Calculated properties

| Compound | Symmetry | Case | Functional | Remark | Result |
|---|---|---|---|---|---|
| zinc-blende CdS | F-43m | chromium substituting for cadmium (CrCd) | HSE06 | this method missed its lab check on levels | ZPL of the conduction-band-to-defect transition (initial charge state +1) 1.25 eV; E_rel (e⁻ capture at q = +1) 0.53 eV; average phonon energy for electron capture in charge state +1 33 meV; lower bound on the HR factor for electron capture at charge +1 16.2; classical electron capture barrier for charge state +1 0.25 eV; emission peak energy for radiative electron capture in charge state +1 0.72 eV |
| GaCl3/Ru(0001), clean surface | - | coverage 0.99 per nm², reacted: split into GaCl (on Ru) and 2 × Cl (on Ru), 2 Ga-Cl bonds opened | r2SCAN+rVV10 | this method missed its lab check; counts from the monomer, though the vapour can be largely dimers; other products may be lower | reactive adsorption energy from the gas (negative if exothermic) -4.46 eV |
| a free-standing (110) film of 10 cation layers cut from rock salt (Fm-3m) MgO | - | 2×2 cell, with 1 × (3 O replaced by 2 N) on each face per 50 Å² cell | PBEsol on r2SCAN+rVV10 geometries | not checked against measurements | surface energy (mean of both faces, relative to the crystal and free NH3 and H2O at 0 K) 4.73 J/m²; energy relative to the bulk rock salt (Fm-3m) phase and free NH3 and H2O at 0 K 731.3 meV per cation; substitution energy relative to the bare film per 3 O replaced with 2 N, with NH3 as reactant and H2O as product (negative if favourable) 7.308 eV; magnitude of the vacuum-level step across the film 0.01 eV |
| (N2)_i in amorphous In–Ga–Zn–O (In:Ga:Zn = 1:2:1) | - | void-adjacent site where it sits as molecular N2 in charge state 0, neither N bonded to a metal, EF at the CBM, relative to N2 gas | HSE06 (relaxed in HSE06) | a learned potential made the glass; not checked against measurements; without dispersion; one site in one model | ΔEf (charge 0) 1.32 eV |
| dissociative ionization of gas-phase HfOI2 by electron impact to give HfI2⁺ + O + 2e⁻ | - | - | B2GP-PLYP-D3(BJ)//ωB97X-D3(BJ) | not checked against measurements | thermodynamic energy threshold E_thr at 0 K 14.67 eV |
| beta-Si3N4 | P63/m | interstitial Rh, net spin 1 μB at charge 0 and 0 μB at charge -1 | HSE06 | - | mass-weighted displacement ΔQ between charge states 0 and -1 4.87 amu^½ Å; largest atomic displacement between the 0 and -1 charge states 0.45 Å |
| C2H2 adsorbed on Si-terminated IrSi(011) (axes b < a < c) | - | - | detailed balance with unit sticking on r2SCAN+rVV10//rev-vdW-DF2 | the same calculation in rev-vdW-DF2 missed its lab check on binding energies | log10(k_des/s⁻¹) at 200 °C -9.4; log10(k_des/s⁻¹) at 300 °C -4.7; log10(k_des/s⁻¹) at 400 °C -1.5 |
| isolated He⁰–Br⁰ atom pair | - | lowest-energy electronic solution found, vs. two non-interacting atoms | scalar-relativistic MP2 | not checked against measurements | interaction potential at an internuclear distance of 1.3 Å 6.056 eV; interaction potential at an internuclear distance of 1.4 Å 4.326 eV; interaction potential at an internuclear distance of 1.5 Å 3.093 eV; interaction potential at an internuclear distance of 1.6 Å 2.208 eV; interaction potential at an internuclear distance of 1.8 Å 1.115 eV; interaction potential at an internuclear distance of 2 Å 0.549 eV |
| polar orthorhombic (Pca21) HfO2 with Te on 12.5% of the cation sites | - | stress-free, one quasi-random Hf28Te4O64 cell, single domain, axis 1 the long one and 3 along the polarization as counted from fluorite | LDA | not checked against measurements | C44 95 GPa; C55 99 GPa; C66 126 GPa |
| amorphous Al2O3 between Pt(111) electrodes | - | Al atom (bonded to 5 O at 1.81 to 2.02 Å; 3.9 Å into the amorphous Al2O3 from the electrode's outer plane) in a stack | PBEsol ΔSCF on r2SCAN geometries | atoms' shifts narrowly missed their lab check; one small model of the interface; the oxide's binding energies are probably too high | Al 2p core-electron binding energy (CEBE) from the Fermi level, with one-line calibration to experiment 74.20 eV |
| TiSi2 (titanium silicide) | Fddd | silver diffusion by exchange with a vacancy, substituting for Ti, as a complex with a vacant Ti site, axes ordered a < b < c | optB86b-vdW on r2SCAN geometries | not checked against measurements; an upper bound; activation energies built on it missed their lab check | Em (3D) 4.05 eV; highest saddle-point energy for solute jumps, relative to the most stable solute–vacancy pair 3.40 eV |
| gaseous GeCl2(C2H4)⁻ | - | doublet, anion of: dichloro(ethylene)germanium | ωB97X-D3(BJ) | - | Cl–Ge–Cl angle 98 deg |
| intermetallic Ag2ScAl | Fm-3m | - | PBEsol + Boltzmann transport with electron-phonon scattering | the same calculation in r2SCAN missed its lab check on Hall coefficients for a constant mean free path | ordinary Hall coefficient R0 in the weak-field limit at 295 K (negative for electron-like carriers) 0.890 ×10⁻¹⁰ m³/C; phonon-limited Hall mobility μH at 295 K 5.0 cm2/V·s |
| LaZnGa | P63/mmc | r2SCAN structure | HSE06 + Boltzmann transport with a constant mean free path | the same calculation in r2SCAN missed its lab check; the mean Hall coefficient's sign depends on the scattering that is assumed | 295 K Hall concentration (unsigned, from the mean Hall coefficient) 3.60 ×10²² cm⁻³; Hall-effect mobility at 295 K per nm of carrier mean free path 0.541 cm2/V·s |
| the gas-phase dissociative electron attachment e⁻ + ZnEt(vinyl) → ZnEt⁻ + C2H3 | - | - | CCSD(T)//ωB97X-D3(BJ) | not checked against measurements | thermodynamic energy threshold E_thr at 0 K 2.70 eV |
| CH2C(O)CH2O* → CH2C(O)CHO* + H* on Cu(111) | - | - | r2SCAN+rVV10//rev-vdW-DF2 | not checked against measurements | reaction energy with each species adsorbed separately 0.51 eV |
| Al2Lu | Fd-3m | randomly placed Al atoms on Lu sites, 5.9 per 100 lattice sites, or 18% of the Lu sites | PBEsol | - | closest Lu···Lu contact 3.27 Å; shortest Lu–Al distance 3.05 Å; closest Al···Al contact 2.65 Å |
| polar orthorhombic (Pca21) ZrO2 with Al on 6.25% of the cation sites and compensating vacancies on 1.56% of the O sites | - | (001) film at -3% biaxial strain, one quasi-random Zr30Al2O63 cell, single domain, axis 1 the long one and 3 along the polarization as counted from fluorite | r2SCAN+rVV10 | not checked against measurements; functionals disagree widely | substrate-clamped piezoelectric constant d33,f in the out-of-plane direction -0.73 pm/V |
| gas-phase reaction BMe2(nPr) → BMe2 + nPr | - | - | ωB97M-V//PBE0-D3(BJ) | not checked against measurements | BDE at 298 K 425.6 kJ mol⁻¹; ΔG_rxn at 298 K and 1 bar 369 kJ mol⁻¹; ΔG_rxn at 500 K and 1 bar 329 kJ mol⁻¹; ΔG_rxn at 700 K and 1 bar 289 kJ mol⁻¹ |
| CoSi2 (cobalt silicide) | Fm-3m | fluorite phase, compressive loading parallel to [110], uniaxial stress condition | RPBE | past the first instability in r2SCAN | compressive true stress σ_true at 18% compressive strain 17.7 GPa; compressive true stress σ_true at 19% compressive strain 19.0 GPa; compressive true stress σ_true at 20% compressive strain 18.3 GPa; compressive true stress σ_true at 20.5% compressive strain 16.6 GPa; compressive true stress σ_true at 21% compressive strain 14.8 GPa; compressive true stress σ_true at 22% compressive strain 13.1 GPa |
| Al3Sc | Pm-3m | free-standing 3.06 nm thick (100) film, 15 atomic layers, both faces Al-terminated, 300 K, current along [011] | PBEsol on rescaled r2SCAN geometries | not checked against measurements | ballistic conductance normalised to width 20.6 G₀/nm; Sharvin conductance per unit cross section GSh/A 0.521 ×10¹⁵ S/m²; per-area ballistic conductance ratio (G/A)/(G/A)_bulk 0.905; conductivity ratio σ/σ_bulk assuming equal, constant relaxation times 0.855 |
| CH2F2 adsorbed on bare RuAl(110) | - | coverage 1.00 per nm², intact | r2SCAN+rVV10 in VASP | this method missed its lab check | E_slab+ads − E_slab − E_ads,free -0.34 eV |
| the reaction SiF4* → SiF3* + F* on Mo(111) | - | - | RPBE//rev-vdW-DF2 | not checked against measurements | reaction energy with each species adsorbed separately -1.30 eV |
| a-InGaZnO4 with a surface OH coverage of 6.9 per nm² | - | reaction Mo(CO)6 → Mo(CO)5* + CO, slab cell with a surface area of 1.16 nm² | HSE06-D3(BJ)//r2SCAN+rVV10 | r2SCAN+rVV10 missed its lab check on barriers; one patch of a glass that a learned potential made; the slab has a lower form | energy barrier with respect to the adsorbed state 1.17 eV; ETS − E(separated reactants) 0.33 eV |
| titanium-deficient F-doped rutile TiO2 (4 O-site F and 1 Ti vacancy in 8 f.u.) | - | lowest arrangement found, stress-free, space group C2/m, the ideal rutile cell's axes a ≤ b, single domain at 0 K and fixed strain | PBEsol | the same calculation in r2SCAN+rVV10 missed its lab check; undoped rutile TiO2 comes out much too soft | directionally averaged static relative permittivity εr 89.3; static εr (E ∥ a) 99.2; static dielectric constant along b 99.2; c-axis static dielectric constant 69.4 |
| Si(100)-(2×1) with one OH and one H on each dimer, all OH on the same side of the dimer row | - | etch step (*Si)2(*SiH)Si(OH) + HBr(g) → (*Si)2(*SiH)SiBr + H2O(g) (HBr replacing OH), A = 1.18 nm² per surface cell | r2SCAN+rVV10 | this method missed its lab check on barriers; a higher saddle may lie on the way; the saddle covers only a later part of the step | activation energy from the initial state 0.49 eV; transition-state energy vs. reactants at infinite separation -0.03 eV; overall barrier height with desorption, max(Ej − Ei) for state j after state i 0.49 eV |
| OH-terminated m-HfO2(-111) (terminal OH: 2.3 nm⁻², bridging OH: 2.3 nm⁻²) | - | Cl atom (in C3H7Cl2Si; bonded to Si; accepting an H bond from O) of reacted Si(nPr)Cl3 (split into C3H7Cl2Si (on Hf and O) and Cl (on Hf)), θ = 0.76 nm⁻² | r2SCAN on r2SCAN+rVV10 geometries | other products may be lower | ground-state partial charge on Cl from Bader analysis -0.76 e; Bader atomic charge q(Cl) in the core-hole final state, hole charge counted 0.01 e; increase in the adsorbate's Bader electron population with the core hole (an overestimate of the charge transfer) 0.14 |
| a-SiO2 with a surface OH coverage of 4.1 per nm² | - | reaction O-H* + Mo(NtBu)2(NMe2)2 → O-Mo(NtBu)2(NMe2)* + HNMe2 (Mo(NtBu)2(NMe2)2 = bis(tert-butylimido)bis(dimethylamido)molybdenum) at a full inhibitor layer of bis(dimethylamino)dimethylsilane (bound by SiMe2(NMe2)2 + H* → SiC4H12N* + C2H7N; 2.1 per nm²), less one molecule per cell,, supercell area 1.45 nm², p_gas = 10 Pa | transition-state theory on r2SCAN+rVV10 | not checked against measurements; from a constrained structure, not a true saddle; one patch of a glass that a learned potential made; the reference layer relaxed to a lower form; the slab has a lower form; with estimated vibrations | lg(r_net / s⁻¹) per site, competing pathways excluded, T = 150 °C -2.7; lg(r_net / s⁻¹) per site, competing pathways excluded, T = 250 °C -3.7; lg(r_net / s⁻¹) per site, competing pathways excluded, T = 350 °C -4.4 |
| surface-bound SiBrCl2 on silicon-terminated TaSi2(10-12) | - | - | RPBE//rev-vdW-DF2 | the same calculation in rev-vdW-DF2 missed its lab check; some starts fell apart, so it may be short-lived | formation energy (gas-phase reference states: HCl, SiH4, HBr, H2) -2.15 eV |
| interstitial H near the interface of SiO2 on the polar faces of GaN | - | 2.4 Å into the amorphous SiO2 from interface 2, the N face, (000-1), of GaN against SiO2, bonded to 1 O at charge +1, bonded to 1 Ga at charge -1 | r²SCAN | one site in one model; one charge is only metastable; its depth differs with its charge; the same calculation in HSE06 missed its lab check | (+1/-1) charge transition level above the VBM of GaN 2.52 eV |
| gaseous AlMe3(thf)⁺ | - | doublet, cation of: trimethyl(tetrahydrofuran)aluminium | ωB97X-D3(BJ) | - | largest C–Al–O bond angle 109 deg |
| amorphous In-Ga oxide (In:Ga = 1:2) | - | O atom (bonded to 2 In and 2 Ga; 2.79 Å from the defect) at interstitial H (charge -1; as H on metal; nearest metals In at 1.8 Å, In at 2.0 Å, Ga at 2.8 Å, In at 3.0 Å and In at 3.6 Å) | LAK on r2SCAN geometries | such values missed their lab check; a learned potential made the glass; usually not the lowest form at this charge; includes a lasting rearrangement of the glass | NQCC C_Q for ¹⁷O 2.79 MHz |